{"formula": "Fe₂CoNi₃B₃", "sg": "Fmmm", "xc": "r²SCAN", "remark": "the magnetic order is undecided", "magnetic moment per atom [μB/atom]": 0.7}
{"formula": "La4Fe6O15", "sg": "Cm", "xc": "r²SCAN", "ΔE_f [eV atom⁻¹]": -2.5}
{"formula": "Co2O(PO4)", "sg": "P4122", "xc": "r²SCAN", "shear modulus of elasticity [GPa]": 76, "Young's modulus (Y) [GPa]": 198}
{"formula": "InGaV₂O₆", "sg": "P1̄", "xc": "r2SCAN+U", "theoretical density [g/cm³]": 5.50, "decomposition energy (negative if stable) [meV atom⁻¹]": 63}
{"formula": "NaScGeS4", "sg": "Pnma", "xc": "r2SCAN+rVV10", "theoretical density [g/cm³]": 2.79, "decomposition energy (negative if stable) [meV atom⁻¹]": 13, "E_coh per atom [eV atom⁻¹]": 4.41}
{"formula": "ZrNiAsH", "sg": "P-6m2", "xc": "r²SCAN", "V/N [Å^3/atom]": 12}
{"formula": "TiMoSi₂", "sg": "Pbam", "xc": "r²SCAN", "theoretical density [g/cm³]": 5.54, "decomposition energy (negative if stable) [meV atom⁻¹]": 155, "E_coh per atom [eV atom⁻¹]": 5.40, "density of states at the Fermi level [per eV per atom]": 0.48}
{"formula": "Sc₂I₂Br", "sg": "C2/m", "xc": "r2SCAN+D4", "compression modulus [GPa]": 16}
{"formula": "Ga8O5(BO4)(BO3)3", "sg": "Cm", "xc": "derived from the RPA on the volume (on r2SCAN's orbitals)", "theoretical density from the RPA equilibrium volume [g/cm³]": 4.34}
{"formula": "NaAlPo₂", "sg": "I4̄2d", "xc": "r²SCAN", "theoretical density [g/cm³]": 5.26, "decomposition energy (negative if stable) [meV atom⁻¹]": 15, "E_coh per atom [eV atom⁻¹]": 2.84}
{"formula": "La₄O₅", "sg": "I4/m", "xc": "r²SCAN", "ΔE_f [eV atom⁻¹]": -3.2}
{"formula": "BaMn₃S₄", "sg": "Cmc2₁", "xc": "r²SCAN", "theoretical density [g/cm³]": 3.86, "E_coh per atom [eV atom⁻¹]": 4.35}
{"formula": "Hf3NbFe2", "sg": "Fd-3m", "xc": "r²SCAN", "theoretical density [g/cm³]": 11.49, "E_coh per atom [eV atom⁻¹]": 5.88, "density of states at the Fermi level [per eV per atom]": 0.673}
{"formula": "Cu₆GeWS₈", "sg": "F4̄3m", "xc": "r²SCAN", "compression modulus [GPa]": 67}
{"formula": "Fe₃RuAl₄", "sg": "I4/mmm", "xc": "r²SCAN", "ΔE_f [eV atom⁻¹]": -0.3}
{"formula": "YMgCuAs₂", "sg": "P3m1", "xc": "r2SCAN+rVV10", "V/N [Å^3/atom]": 20}